compound & symmetry & case & theory & theoretical smallest direct gap [eV] \\
\hline
Zn$_2$Si$_2$As$_3$P & C2 & - & evGW0@r²SCAN & 1.741 \\
NiCdF$_6$ & R$\bar{3}$ & -2% uniaxial strain along [0001] & MN12-SX & 4.365 \\